According to r²SCAN, La2AuO2 (space group I4/mmm, no. 139) has an O quadrupolar coupling constant C_Q (absolute value) of 0.330 MHz and a highest nuclear quadrupole resonance frequency of oxygen of 0.099 MHz.